{"compound": "orthorhombic Ni3Ir13", "space_group": "Amm2, No. 38", "method": "r²SCAN", "shear modulus [GPa]": 137, "Young's modulus [GPa]": 361}
{"compound": "Ti2SiN", "space_group": "P63/mmc", "method": "r²SCAN", "energy of formation [eV per atom]": -1.3}
{"compound": "orthorhombic MgInSbTe", "space_group": "Pca21, No. 29", "system": "neutral Te vacancy", "method": "r2SCAN+rVV10", "change of the net moment by a vacancy [μB]": 0.00}
{"compound": "rhombohedral ErCuO2", "space_group": "R-3m, No. 166", "method": "r²SCAN", "remark": "4f levels left out", "calculated band gap [eV]": 2.9}